Computed values

At the r2SCAN meta-GGA level, Mn substituting for Ni at the coincidence interface of NiAl(110) with N-terminated wurtzite AlN(000-1) (one solute atom per 0.93 nm², matched at 8:11 surface cells, rotated by 12.4°, AlN strained by 3.7% and -2.7%) (remark: not checked against measurements; an idealized interface, with no sites tried inside the AlN; the conductor would break within itself first) shows an E_seg,FS (substitutional site in bulk NiAl, solute on the NiAl fracture surface, negative if favourable) of -1.57 eV. According to r2SCAN+rVV10 on r2SCAN geometries, one impact of a neutral 25 eV Ar atom on α-quartz (SiO2) (0001) with 9.7 geminal silanols per nm² and 2.8 per nm² of added HF (incident along the normal, aimed at a point 0.1 Å from the highest Si atom, on a line that passes 1.57 Å from H 1.6 Å above the top and 1.78 Å from O 1.6 Å above the top, slab at 0 K) (remark: not checked against measurements; one trajectory, not a mean) has a permanent energy change of the relaxed substrate and any sputtered or scattered species at rest, referenced to the unbombarded substrate and free projectile of 1.42 eV. According to HSE06 on r2SCAN geometries, a Zn atom (bonded to 4 O; 3.53 Å from the defect) at an O vacancy holding one H (charge -1; as H on metal; the missing O was bonded to 4 Zn; nearest metals Zn at 1.9 Å, Zn at 2.0 Å, Zn at 2.1 Å, Zn at 2.2 Å and Zn at 3.4 Å) in amorphous Ga-Zn-O with Ga:Zn = 1:5 (remark: such values missed their lab check; a learned potential made the glass; it may ionize in a larger cell; metals trap two of the electrons, and in HSE06 such forms are almost never as stable as charge +1) has a zinc-67 quadrupolar coupling C_Q of 10.2 MHz. At the ωB97M-V//r2SCAN+rVV10 with a CCSD(T) cluster correction level, the reaction N-H* + SiH2Cl2 → N-SiH2Cl* + HCl (first ligand exchange) on Si(100)-(2×1):NH2,H with one NH2 and one H per dimer and the NH2 groups aligned along one side of the row (1.18 nm² cell) (remark: r2SCAN+rVV10 missed its lab check on barriers; a barrierless path may exist; a lower path may exist; the saddle covers only part of the step) shows a barrier height referenced to the adsorbed state of 0.26 eV. At the RPBE ΔSCF on r2SCAN+rVV10 geometries level, a C atom (in CH3; bonded to 3 H, and to Ru of the surface) of reacted Hf(MeCp)2Me(OMe) (split into C13H17HfO (on O) and CH3 (on Ru)) on Ru(0001), with a quarter layer of O in hcp hollows (2×2) (coverage 0.57 per nm²) (remark: its lab check passed, but had no case like this; other products may be lower) shows a C 1s core-level binding energy relative to EF (calibrated against one experimental peak) of 282.67 eV. At the DD-PBE0 on HSE06 geometries level, a pair made of lithium at the zinc position and fluorine at an interstitial site in indium gallium zinc oxide (P2/m, #10) (Ga and Zn ordered in rows, charge -1, spin 1/2, about C1 symmetry, nucleus: O with 1 Ga at 1.86 Å and 2 Zn at 1.98 to 2.03 Å, 2.31 Å from the atom with the most spin) shows a ¹⁷O A_iso of -57.1 MHz, an A_dip(¹⁷O) (A∥ = A_iso + 2A_dip) of -37.0 MHz, a nuclear quadrupole coupling constant of ¹⁷O of 3.61 MHz and a ∫(ρ↑ − ρ↓) dV over the atom's Voronoi cell of 0.216 electrons. According to harmonic transition-state theory on r2SCAN+rVV10//rev-vdW-DF2, the reaction SiH3CH3* → SiH2CH3* + H* on Si-terminated NiSi2(111) precovered with 1.7 PF3 per nm² (1.15 nm² cell) (remark: the same calculation in rev-vdW-DF2 missed its lab check on clean surfaces' barriers; an adsorbed state may be short-lived) has a log10 of the reverse reaction rate per site in s⁻¹ at unit coverages and 300 °C of -2.3. According to r2SCAN meta-GGA, Zr-for-W substitution in amorphous WSi2 (mean over sites) (remark: not checked against measurements; a learned potential made the glass) has a ΔE_sub, reference: bulk Zr, bulk W of -0.43 eV. According to r2SCAN with HSE06 band edges, Ca on Ga's site in α-Ga2O3 (R-3c) (in the growth that favours it most, with chemical potentials relative to the elements of -5.74 eV for Ca and -3.53 eV for Ga) (remark: not checked against measurements) has a formation energy E_f of the defect with charge +1 for a Fermi level at the top of the valence band of 2.79 eV, a formation energy E_f of the defect with charge -1 for a Fermi level at the top of the valence band of 4.29 eV and a formation energy with the Fermi level at midgap of 1.97 eV. At the r2SCAN meta-GGA level, Al on Y's site next to Zr on Y's site in cubic Y2O3 (Ia-3) (charge +1, C1 symmetry, local vibrational mode: the highest of 2 found about its light atoms, mainly a stretch of O-Al) (remark: its lab check passed, but had no case like this; the structure may be metastable in r2SCAN) shows a harmonic vibrational frequency of 679 cm^-1. At the binary-encounter-Bethe (BEB) theory on G0W0 levels//ωB97X-D3(BJ) level, gaseous SnMe3(Me-amd) (name: (N,N'-dimethylacetamidinato)trimethyltin) (remark: this method missed its lab check) shows a maximum total ionisation cross section by electron impact of 30.5 Å². At the harmonic transition-state theory on rev-vdW-DF2 level, the reaction CH3CHCH3* → CH3CCH3* + H* on Ni/Si-terminated NiSi(010) (axes b < a < c) (remark: this method missed its lab check on barriers) shows a log10 of the forward rate coefficient in s⁻¹ at 200 °C of 2.7, a log10 of the forward rate coefficient in s⁻¹ at 300 °C of 4.6, a log10 of the forward rate coefficient in s⁻¹ at 400 °C of 5.9 and a log10 of the reverse reaction rate per site in s⁻¹ at unit coverages and 300 °C of 4.1. According to r2SCAN meta-GGA, an O atom (bonded to 3 Ga; 2.45 Å from the defect) at an O vacancy with two H 4.2 and 7.2 Å away (charge +2; as one H on metal and a hydroxyl; the missing O was bonded to 3 Ga; the metals nearest to the vacant site are Ga at 1.9 Å, Ga at 2.2 Å, Ga at 2.3 Å, Ga at 3.0 Å and Ga at 3.0 Å) in amorphous In-Ga oxide (In:Ga = 1:5) (remark: not checked against measurements; a learned potential made the glass; without the cell's charged background, about 0.2 eV higher per unit of positive charge; with the core hole its sign may differ) has an O 1s BE shift (initial state only) vs. mean O BE of the defect-free film of -0.28 eV and a defect-induced initial-state shift in the O 1s binding energy of the same atom of 0.25 eV. At the r2SCAN+rVV10 level, the reaction O(g) → O(surface) on Ta(110) slab, initially bare, with O surface coverage of 9.8 atoms per square nanometre (0.92 nm² cell) (remark: this method missed its lab check) shows an average reaction energy from zero to this coverage of -8.00 eV. At the r2SCAN meta-GGA level, ZnSe:As (F-43m, N_As = 3.4×10²⁰ cm⁻³, 1.56% of Se sites) (periodic array of neutral dopants, at the undoped r2SCAN lattice, no spin-orbit coupling) (remark: not checked against measurements; its carriers are neither clearly free nor bound; the valence band edge is ill-defined) shows a change in energy with doping of the lowest level arising from valence band edge splitting of -0.172 eV, a spectral weight carried by the lowest component of the split valence band maximum of 33 %, a shift of the second-lowest VBM sublevel (doped − undoped) of 0.153 eV and a spectral weight of the second-lowest sublevel of the split valence band edge of 66 %. According to r2SCAN with HSE06 band edges, vanadium at the indium position in ordered In0.25Al0.75P (P-43m, #215) (an ordered alloy, in the growth that favours it most, with chemical potentials relative to the elements of -1.09 eV for V and 0 eV for In) (remark: not checked against measurements) has a formation energy E_f of the defect with charge +2 for a Fermi level at the top of the valence band of 1.22 eV, a formation energy E_f of the defect with charge +1 for a Fermi level at the top of the valence band of 1.15 eV, a formation energy E_f of the defect with charge 0 for a Fermi level at the top of the valence band of 1.48 eV, a formation energy E_f of the defect with charge -1 for a Fermi level at the top of the valence band of 3.54 eV, a formation energy E_f of the defect with charge -2 for a Fermi level at the top of the valence band of 6.47 eV and a formation energy with the Fermi level at midgap of 1.48 eV. According to r2SCAN meta-GGA, an O atom (bonded to 3 Ga; 1.98 Å from the defect) at interstitial H (charge +1; as a hydroxyl; nearest metals Zn at 2.4 Å, Ga at 2.6 Å, In at 2.7 Å, Ga at 2.9 Å and Ga at 3.3 Å) in amorphous oxide with a metal composition of In:Ga:Zn = 1:4:1 (remark: not checked against measurements; a learned potential made the glass; without the cell's charged background, about 0.2 eV higher per unit of positive charge; with the core hole its sign may differ) has an O 1s BE shift (initial state only) vs. mean O BE of the defect-free film of 0.33 eV and a defect-induced initial-state shift in the O 1s binding energy of the same atom of 0.34 eV. According to PBEsol at r2SCAN's lattice, a pair made of beryllium at the indium position and oxygen at the phosphorus position in cubic indium monophosphide (F-43m, #216) (charge 0, C3v symmetry, local vibrational mode: the 2nd highest of 8, 2-fold degenerate) has a harmonic vibrational frequency (64-site supercell, single k-point) of 396 cm^-1. According to LAK on r2SCAN geometries, a Zn atom (bonded to 4 O; 3.35 Å from the defect) at an O vacancy (charge 0; the missing O was bonded to 3 In and 1 Zn; nearest metals In at 2.0 Å, In at 2.2 Å, In at 2.5 Å, Zn at 3.3 Å and In at 3.5 Å) in amorphous In-Zn-O with In:Zn = 5:1 (remark: such values missed their lab check; a learned potential made the glass; it may ionize in a larger cell) has a zinc-67 quadrupolar coupling C_Q of 36.9 MHz. At the HSE06 hybrid DFT level, C on O's site near the interface of amorphous Al2O3 on β-Ga2O3(-201) (3.4 Å into the β-Ga2O3 from interface 1) (remark: one site in one model; a metastable level; this method missed its lab check) shows a (+1/0) trap energy level above the β-Ga2O3 valence band (ET − EV) of 3.30 eV and a (0/-1) trap energy level above the β-Ga2O3 valence band (ET − EV) of 2.76 eV. At the PBEsol ΔSCF on r2SCAN+rVV10 geometries level, a surface Ir atom (bonded to 9 Ir, and to Ge of the adsorbate; level with the adsorbate-free surface's top heavy atom) beside intact adsorbed GeCl4 on bare Ir(111) (coverage 0.98 per nm²) (remark: its lab check passed, but had no case like this; partly dissociated, with a bond stretched by over 18%; at best metastable, as a reacted form is lower) shows an Ir 4f7/2 core-level binding energy relative to EF (calibrated against one experimental peak) of 60.53 eV and an Ir 4f7/2 chemical shift referenced to the substrate's own Ir 4f7/2 line of -0.28 eV. At the ωB97M-V//ωB97X-D3(BJ) level, the gas-phase dissociation ScH(OiPr)2⁻ → ScH(OiPr) + OiPr⁻ (remark: not checked against measurements) shows a dissociation energy (T = 0 K) of 3.71 eV. At the r2SCAN+rVV10 level, the etch step (*Ge)GeF3 → *GeF + GeF2(g) (GeF2 leaving; once the site has reacted with 2 HF) on Ge(111) with a single hydrogen atom chemisorbed on each first-layer germanium atom (1.25 nm² cell) (remark: may include the relief of strain in an etched pit) shows a Δμ per cell along the outward normal (final minus initial surface, any gaseous product removed) of 0.42 e Å. According to G0W0@ωB97X-D3(BJ)//ωB97X-D3(BJ), gaseous AlMe2(dmp) (name: (3-dimethylaminopropyl)dimethylaluminium) (remark: not checked against measurements) has a binding energy of the occupied level numbered 8 from the HOMO, degenerate sets counted once of 13.1 eV, a binding energy of the occupied level numbered 9 from the HOMO, degenerate sets counted once of 13.3 eV, a binding energy of the occupied level numbered 10 from the HOMO, degenerate sets counted once of 14.0 eV, a binding energy of the occupied level numbered 11 from the HOMO, degenerate sets counted once of 14.7 eV, a binding energy of the occupied level numbered 12 from the HOMO, degenerate sets counted once of 15.4 eV and a binding energy of the occupied level numbered 13 from the HOMO, degenerate sets counted once of 16.3 eV.